Calculated properties

At the PET-OMAD-S (machine-learned potential) level, the Y-Pd-Cu compound Y6PdCu5 (space group Cmmm) shows a bulk modulus of 76 GPa. According to HSE06, AlAs6Ga5In2Sb2 (space group Fmm2) has a formation energy of -0.38 eV/atom. According to r2SCAN, the (100) surface of Pb4SnTe5 (lead tin telluride) (space group I4/mmm) (9.1 Å slab) has an electron affinity of 3.77 eV. According to AM05, GeNi3PdSi (space group P3m1) (remark: doubtful: it includes the strain energy of another functional's geometry) has a formation energy of -0.46 eV/atom. At the vdW-DF3-opt2 level, Cd2Hg2Mg5ZnSe10 (space group Pm) (remark: doubtful: it includes the strain energy of another functional's geometry) shows a formation energy of -0.88 eV/atom. According to r2SCAN, SrAu3Ge (strontium gold germanide) (space group C2/m) has a lattice constant a of 8.876 Å, a lattice constant b of 8.876 Å and a lattice constant c of 5.607 Å. According to HSE06, the (001) surface of LaIrIn2 (space group Cmcm) (12.2 Å film) has a computed band gap of 0.00 eV. According to PBEsol, silicon-site indium (In_Si) in B2SiTa5 (space group Fmmm) (1 in every 4 substituted) has a substitution energy of 3.44 eV. According to BLYP, a (0001)-oriented film of Cu3Si (copper silicide) (around 8 Å in thickness) (remark: doubtful: the k-mesh, or the interpolation on it, may be too coarse) has a work function of 4.37 eV. At the rev-vdW-DF2 level, HfSn3S6Se2 (space group P3m1) shows a computed widest gap near the Fermi level of 0.267 eV and a computed gap between filled and empty levels of 0.267 eV. At the optB88-vdW level, As substituting for Se (site 1 of 4) in SnPt3Se8 (space group P-3m1) (1 in 32) shows a density of states within about 0.4 eV of the Fermi level of 0.173 states/eV per atom. According to r2SCAN, the Y-Pd-Cu compound YPd2Cu (space group Fmmm) has a volume of 16.9 Å³/atom. At the MACE-MPA-0 (machine-learned potential) level, the W-Pt-Cu compound W4Pt5Cu (space group P4/mmm) shows an elastic constant C44 of 142.9 GPa, a Poisson's ratio (Hill average) of 0.294, a longitudinal speed of sound in a polycrystal of 4.734 km/s, a transverse speed of sound in a polycrystal of 2.557 km/s and an elastic Debye temperature of 342.6 K. According to OFR2, a neutral vacancy on the scandium sublattice (V_Sc) (next to 3 S and 2 Se) in S4Sc8Se3 (space group C2/m) (supercell size: 30 atoms, reference: pure elements) (remark: doubtful: it includes the strain energy of another functional's geometry) has a formation energy of 0.97 eV. At the HSE06 level, a neutral vacancy on the arsenic sublattice (V_As) (site 3 of 3) in As3In8PSb4 (space group Pm) (32-atom supercell) shows a computed gap between filled and empty levels of 0.000 eV. According to AM05, a (0001)-oriented film of Fe (thickness ~8 Å, Ag replacing the outermost Fe atoms) has a density of states within about 0.2 eV of the Fermi level of 0.941 states/eV per atom, a spin polarisation near the Fermi level of 26.48 % and a largest spin moment on one atom of 0.438 μB. Experiment gives In2S3 (I41/amd) a formation enthalpy of -355.6 kJ/mol (298 K). At the MACE-MPA-0 (machine-learned potential) level, In2S3 (indium sulfide) (space group I4_1/amd) shows a formation energy of -0.56 eV/atom. At the PET-MAD-S 1.6 (machine-learned potential) level, gallium-site lithium (Li_Ga) (5-fold site) in Sr-Pt-Ga compound SrPtGa3 (space group C2/c) (1 in every 18 substituted) shows a substitution energy of 0.65 eV. According to HSE03, the (110) surface of BeCdO2 (space group I-42d) (9.8 Å film) has an electron affinity of 3.68 eV. According to PBEsol, nickel-site lithium (Li_Ni) (site 2 of 2) in Co-Ni-Al compound CoNi3Al4 (space group Pmmm) (1 in every 12 substituted) has a density of states within about 0.4 eV of the Fermi level of 0.472 states/eV per atom, a spin polarisation near the Fermi level of 0.81 %, a net spin moment of the cell of 0.668 μB and a largest spin moment on one atom of 0.180 μB. At the rVV10 level, a 2D form of GeO3Sn (space group R-3) (1-layer slab) shows a cleavage energy of 0.34 J/m2. According to r2SCAN, arsenic-site antimony (Sb_As) in ordered InP0.5As0.5 (space group P4/mmm) (1 in every 8 substituted) has a substitution energy of 0.61 eV. At the HISS level, the (100) surface of Pb2Sn2S3Te (space group P-1) (20.7 Å film) (remark: doubtful: it includes the strain energy of another functional's geometry) shows a surface energy of 0.23 J/m2. At the vdW-DF3-opt2 level, the (010) surface of Ni-Cu-Al compound NiCu2Al2 (space group Cm) (5.3 Å slab) (remark: doubtful) shows a density of states within about 0.2 eV of the Fermi level of 0.384 states/eV per atom. According to PBEsol, the (10-11) surface of Sc4S (scandium sulfide) (space group R-3m) (5.8 Å slab) (remark: doubtful: the cells may differ in a second way, such as a distortion that only some of them made, so their differences needn't come from the stated change) has a surface energy of 1.00 J/m2. According to HSE06, a neutral silicon-on-germanium antisite (Si_Ge) (next to 4 Si) in GeSi2 (space group P2_1/m) (48-atom supercell) has a computed widest gap near the Fermi level of 1.012 eV and a computed gap between filled and empty levels of 1.012 eV. According to BEEF-vdW, a neutral copper-on-palladium antisite (Cu_Pd) in Mg-Pd-Cu compound MgPd2Cu (space group P4/mmm) (supercell size: 32 atoms, reference: pure elements) (remark: doubtful: it includes the strain energy of another functional's geometry) has a formation energy of 0.71 eV. According to sX-LDA, a 2D form of PbZnTe2 (lead zinc telluride) (space group R3m) (3 layers thick) (remark: doubtful) has an ionization energy of 5.59 eV. According to HSE06, a (11-20)-oriented film of Hf-Ag-Zn compound HfAgZn (thickness ~9 Å, Mg replacing the outermost Ag atoms) has a computed band gap of 0.00 eV. According to r2SCAN, a neutral vacancy on the tellurium sublattice (V_Te) (site 1 of 4) in ordered CdS0.125Te0.875 (space group Amm2) (32-atom supercell) has a mean outward shift of the defect site's first shell of neighbours of -0.118 Å and a largest shift of a host atom of 0.926 Å. According to PET-OMat-S (machine-learned potential), the (110) surface of Nb-Mo-Pt compound NbMoPt4 (space group Pmmm) (6.8 Å slab) has a surface energy of 1.89 J/m2. According to r2SCAN+SOC, a neutral niobium-on-zinc antisite (Nb_Zn) in C2Nb4PZn (space group P-6m2) (supercell size: 32 atoms, reference: pure elements) (remark: doubtful: it includes the strain energy of another functional's geometry) has a formation energy of 1.05 eV.